First-principles data

Calculations on La2VN3 (Immm) with DFT (r2SCAN) yield a bulk modulus B0 of 155 GPa.
Calculations on BiCrO3 (R3c, no. 161) with DFT (r2SCAN) yield a bulk modulus B0 of 139 GPa.
With r²SCAN+U, we obtain for RbAgFeF6 (Pnma) a bulk modulus B0 of 61 GPa.
Calculations on Ca2HfCrC2N2 (P6_3/mmc, no. 194) with DFT (r2SCAN) yield a bulk modulus B0 of 161 GPa.
Calculations on K2Mn3F9 (Cmmm, no. 65) with r²SCAN+U yield a bulk modulus B0 of 83 GPa.
Calculations on AgSbSe (P2_1/c, no. 14) with r²SCAN+rVV10 yield a bulk modulus B0 of 48 GPa.
Calculations on Zn4SbSe2Br (I-42m, no. 121) with DFT (r2SCAN) yield a bulk modulus B0 of 48 GPa.
Calculations on PbSnPo2 (R-3m, no. 166) with r²SCAN+rVV10 yield a bulk modulus B0 of 43 GPa.
Calculations on GeBO3 (Cm) with DFT (r2SCAN) yield a bulk modulus B0 of 23 GPa.
Calculations on PdPt7 (Fm-3m, no. 225) (NSP calculation) with DFT (r2SCAN) yield a bulk modulus B0 of 263 GPa.
Calculations on Fe4Ge3Si (R3, no. 146) with DFT (r2SCAN) yield a bulk modulus B0 of 138 GPa.
With DFT-PBEsol, we obtain for CoNi (Pnma) a bulk modulus B0 of 238 GPa.
Calculations on TlFeO3 (P6_3/mmc, no. 194) with r²SCAN+rVV10 yield a bulk modulus B0 of 174 GPa.
With DFT (r2SCAN), we obtain for Ba5Sc2Ru2O13 (Cmcm, no. 63) a bulk modulus B0 of 138 GPa.
With DFT (r2SCAN), we obtain for Mn2Fe2Co (R-3m, no. 166) a bulk modulus B0 of 135 GPa.
Calculations on InSn2As (R3m, no. 160) with r²SCAN+rVV10 yield a bulk modulus B0 of 50 GPa.
Calculations on Na7AgPd4Te7Se (Cm, no. 8) with r²SCAN+rVV10 yield a bulk modulus B0 of 33 GPa.
In experiments on V2O5 (Pmmn), the bulk modulus is 50 GPa. With r²SCAN+U, we obtain for beta-V2O5 a bulk modulus B0 of 48 GPa.
Calculations on AlSi4C4N (P3m1, no. 156) with DFT (r2SCAN) yield a bulk modulus B0 of 223 GPa.
Calculations on MnWN2 (R3m, no. 160) with DFT (r2SCAN) yield a bulk modulus B0 of 260 GPa.
Calculations on Th3CdAs2 (Cmcm, no. 63) with r²SCAN+rVV10 yield a bulk modulus B0 of 94 GPa.
With r²SCAN+U, we obtain for ZnNiFeGaO5 (P3m1, no. 156) a bulk modulus B0 of 183 GPa.
With DFT (r2SCAN), we obtain for Co3Ni3P2S (P-62m) a bulk modulus B0 of 188 GPa.
With r²SCAN+U, we obtain for V4(BO4)(PO4) (F-43m, no. 216) a bulk modulus B0 of 211 GPa.
Calculations on Y9Sb7O24 (R3m, no. 160) with DFT (r2SCAN) yield a bulk modulus B0 of 87 GPa.
With DFT (r2SCAN), we obtain for Ti4VN4 (I4/m, no. 87) a bulk modulus B0 of 225 GPa.
Calculations on V3Si4O10F2 (C2/m, no. 12) with r²SCAN+rVV10 yield a bulk modulus B0 of 56 GPa.
Calculations on Ir2CoSb (I4/mmm, no. 139) with DFT (r2SCAN) yield a bulk modulus B0 of 235 GPa.
With DFT (r2SCAN), we obtain for Li2CoNi6Ga3 (I4/mmm, no. 139) a bulk modulus B0 of 149 GPa.
With DFT (r2SCAN), we obtain for Sr2N2Se (I4_1/amd, no. 141) a bulk modulus B0 of 54 GPa.
With DFT (r2SCAN), we obtain for MgZnAlNbO6 (R3, no. 146) a bulk modulus B0 of 207 GPa.
With r²SCAN+rVV10, we obtain for Ga2TeSe2 (Cc) a bulk modulus B0 of 38 GPa.